ScZr2Ti2 (P4/mbm); r2SCAN; magnitude of e²qQ/h at the Zr site: 19.2 MHz; maximum zirconium nuclear quadrupole resonance (NQR) frequency: 5.63 MHz; electric field gradient V_zz at Ti: 0.90 ×10²¹ V/m²; EFG asymmetry parameter η at the Ti site: 0.48; magnitude of e²qQ/h at the Ti site: 5.40 MHz; maximum titanium nuclear quadrupole resonance (NQR) frequency: 1.13 MHz
Sr3MgAl (Cmcm); r2SCAN; magnitude of e²qQ/h at the Al site: 1.43 MHz; maximum aluminum nuclear quadrupole resonance (NQR) frequency: 0.425 MHz
SrLaRu2Si2 (P4mm); r2SCAN; magnitude of e²qQ/h at the La site: 5.72 MHz; maximum lanthanum nuclear quadrupole resonance (NQR) frequency: 1.23 MHz; electric field gradient V_zz at Ru: 6.91 ×10²¹ V/m²; EFG asymmetry parameter η at the Ru site: 0.21; magnitude of e²qQ/h at the Ru site: 76.8 MHz; maximum ruthenium nuclear quadrupole resonance (NQR) frequency: 22.8 MHz
Ca3Zr2TaN6 (C2/m); r2SCAN; magnitude of e²qQ/h at the Ta site: 112 MHz; maximum tantalum nuclear quadrupole resonance (NQR) frequency: 23.8 MHz
V2Rh9Zn (P4/mmm); r2SCAN; magnitude of e²qQ/h at the Zn site: 4.15 MHz; maximum zinc nuclear quadrupole resonance (NQR) frequency: 1.24 MHz
ScMgRh2Ga2 (P-3m1); r2SCAN; magnitude of e²qQ/h at the Ga site: 31.4 MHz; maximum gallium nuclear quadrupole resonance (NQR) frequency: 15.7 MHz
K6Na3GaSb4 (P6_3/mmc); r2SCAN+rVV10; magnitude of e²qQ/h at the Na site: 0.993 MHz; maximum sodium nuclear quadrupole resonance (NQR) frequency: 0.568 MHz; electric field gradient V_zz at Ga: 12.2 ×10²¹ V/m²; EFG asymmetry parameter η at the Ga site: 0.00; magnitude of e²qQ/h at the Ga site: 50.3 MHz; maximum gallium nuclear quadrupole resonance (NQR) frequency: 25.1 MHz
Zr2Ag2GeSiAs2 (P-4m2); r2SCAN; magnitude of e²qQ/h at the Ge site: 65.6 MHz; maximum germanium nuclear quadrupole resonance (NQR) frequency: 10.9 MHz; electric field gradient V_zz at Si: -5.80 ×10²¹ V/m²; EFG asymmetry parameter η at the Si site: 0.00; electric field gradient V_zz at As: 18.1 ×10²¹ V/m²; EFG asymmetry parameter η at the As site: 0.00
B3N3Cl6 (R3); r2SCAN+rVV10; magnitude of e²qQ/h at the N site: 5.25 MHz; maximum nitrogen nuclear quadrupole resonance (NQR) frequency: 4.61 MHz
Mg3CrTa3N8 (R-3m); r2SCAN; magnitude of e²qQ/h at the Cr site: 7.44 MHz; maximum chromium nuclear quadrupole resonance (NQR) frequency: 3.72 MHz; electric field gradient V_zz at Ta: 17.0 ×10²¹ V/m²; EFG asymmetry parameter η at the Ta site: 0.41; magnitude of e²qQ/h at the Ta site: 1306 MHz; maximum tantalum nuclear quadrupole resonance (NQR) frequency: 275 MHz
ScZrNS (R3m); r2SCAN; magnitude of e²qQ/h at the Zr site: 4.69 MHz; maximum zirconium nuclear quadrupole resonance (NQR) frequency: 1.41 MHz; electric field gradient V_zz at N: -0.45 ×10²¹ V/m²; EFG asymmetry parameter η at the N site: 0.00; magnitude of e²qQ/h at the N site: 0.223 MHz; maximum nitrogen nuclear quadrupole resonance (NQR) frequency: 0.167 MHz
La2Rh5Zn2Bi (P4/mbm); r2SCAN; magnitude of e²qQ/h at the Zn site: 21.2 MHz; maximum zinc nuclear quadrupole resonance (NQR) frequency: 6.34 MHz; electric field gradient V_zz at Bi: 20.5 ×10²¹ V/m²; EFG asymmetry parameter η at the Bi site: 0.00; magnitude of e²qQ/h at the Bi site: 209 MHz; maximum bismuth nuclear quadrupole resonance (NQR) frequency: 34.9 MHz
Sc6MnAl2 (P-62m); r2SCAN; magnitude of e²qQ/h at the Al site: 12.8 MHz; maximum aluminum nuclear quadrupole resonance (NQR) frequency: 3.85 MHz
La6PdGa2 (P-62m); r2SCAN; magnitude of e²qQ/h at the Ga site: 0.456 MHz; maximum gallium nuclear quadrupole resonance (NQR) frequency: 0.228 MHz
thortveitite-type magnesium diarsenate; r2SCAN; magnitude of e²qQ/h at the As site: 124 MHz; maximum arsenic nuclear quadrupole resonance (NQR) frequency: 61.9 MHz
Pd4Cu3Bi (P4/mmm); r2SCAN; magnitude of e²qQ/h at the Bi site: 168 MHz; maximum bismuth nuclear quadrupole resonance (NQR) frequency: 28.0 MHz
Ca2Cu2In (Cmmm); r2SCAN; magnitude of e²qQ/h at the Cu site: 27.9 MHz; maximum copper nuclear quadrupole resonance (NQR) frequency: 14.5 MHz; electric field gradient V_zz at In: -12.9 ×10²¹ V/m²; EFG asymmetry parameter η at the In site: 0.18; magnitude of e²qQ/h at the In site: 241 MHz; maximum indium nuclear quadrupole resonance (NQR) frequency: 40.0 MHz
Ir3InAl2 (P4/mmm); r2SCAN; magnitude of e²qQ/h at the Al site: 0.417 MHz; maximum aluminum nuclear quadrupole resonance (NQR) frequency: 0.125 MHz
ZrRh5In2 (I4/mmm); r2SCAN; magnitude of e²qQ/h at the In site: 96.4 MHz; maximum indium nuclear quadrupole resonance (NQR) frequency: 16.1 MHz
Mg2ZnCrN4 (I-42m); r2SCAN; magnitude of e²qQ/h at the Zn site: 14.4 MHz; maximum zinc nuclear quadrupole resonance (NQR) frequency: 4.32 MHz; electric field gradient V_zz at Cr: 1.86 ×10²¹ V/m²; EFG asymmetry parameter η at the Cr site: 0.00; magnitude of e²qQ/h at the Cr site: 6.74 MHz; maximum chromium nuclear quadrupole resonance (NQR) frequency: 3.37 MHz
CaPd4Sb2 (P4_2/mnm); r2SCAN; magnitude of e²qQ/h at the Pd site: 42.5 MHz; maximum palladium nuclear quadrupole resonance (NQR) frequency: 12.6 MHz; electric field gradient V_zz at Sb: 8.56 ×10²¹ V/m²; EFG asymmetry parameter η at the Sb site: 0.94; magnitude of e²qQ/h at the Sb site: 112 MHz; maximum antimony nuclear quadrupole resonance (NQR) frequency: 30.0 MHz
Hf3ZrAl2 (Fmm2); r2SCAN; magnitude of e²qQ/h at the Al site: 5.03 MHz; maximum aluminum nuclear quadrupole resonance (NQR) frequency: 1.49 MHz
CoRh2InB (P4/mmm); r2SCAN; magnitude of e²qQ/h at the B site: 0.111 MHz; maximum boron nuclear quadrupole resonance (NQR) frequency: 0.061 MHz
C13H14ClNO7S (P-1); r2SCAN+rVV10; magnitude of e²qQ/h at the S site: 7.77 MHz; maximum sulfur nuclear quadrupole resonance (NQR) frequency: 3.92 MHz; electric field gradient V_zz at Cl: 34.7 ×10²¹ V/m²; EFG asymmetry parameter η at the Cl site: 0.12; magnitude of e²qQ/h at the Cl site: 68.6 MHz; maximum chlorine nuclear quadrupole resonance (NQR) frequency: 34.4 MHz
SmRu4B4 (I4_1/acd); r2SCAN; magnitude of e²qQ/h at the B site: 0.393 MHz; maximum boron nuclear quadrupole resonance (NQR) frequency: 0.215 MHz
MoCr2C (Cmcm); r2SCAN; magnitude of e²qQ/h at the Cr site: 5.93 MHz; maximum chromium nuclear quadrupole resonance (NQR) frequency: 3.06 MHz; electric field gradient V_zz at C: 0.71 ×10²¹ V/m²; EFG asymmetry parameter η at the C site: 0.86
C11H16BrClNOPt (P-1); r2SCAN+rVV10; magnitude of e²qQ/h at the O site: 9.94 MHz; maximum oxygen nuclear quadrupole resonance (NQR) frequency: 2.81 MHz; electric field gradient V_zz at Br: 76.1 ×10²¹ V/m²; EFG asymmetry parameter η at the Br site: 0.12; magnitude of e²qQ/h at the Br site: 568 MHz; maximum bromine nuclear quadrupole resonance (NQR) frequency: 285 MHz
RbLiYCl5 (C2/c); r2SCAN+rVV10; magnitude of e²qQ/h at the Li site: 0.033 MHz; maximum lithium nuclear quadrupole resonance (NQR) frequency: 0.019 MHz; electric field gradient V_zz at Y: 2.82 ×10²¹ V/m²; EFG asymmetry parameter η at the Y site: 0.37
Mg14ZnBi (Amm2); r2SCAN; magnitude of e²qQ/h at the Bi site: 62.9 MHz; maximum bismuth nuclear quadrupole resonance (NQR) frequency: 9.94 MHz
LaSc2Mg (P4mm); r2SCAN; magnitude of e²qQ/h at the Mg site: 1.96 MHz; maximum magnesium nuclear quadrupole resonance (NQR) frequency: 0.588 MHz
ZnMnSe2 (P3m1); r2SCAN; magnitude of e²qQ/h at the Mn site: 2.48 MHz; maximum manganese nuclear quadrupole resonance (NQR) frequency: 0.690 MHz
CaHfAsP (R3m); r2SCAN; magnitude of e²qQ/h at the Hf site: 349 MHz; maximum hafnium nuclear quadrupole resonance (NQR) frequency: 74.9 MHz; electric field gradient V_zz at As: -1.70 ×10²¹ V/m²; EFG asymmetry parameter η at the As site: 0.00; magnitude of e²qQ/h at the As site: 12.8 MHz; maximum arsenic nuclear quadrupole resonance (NQR) frequency: 6.38 MHz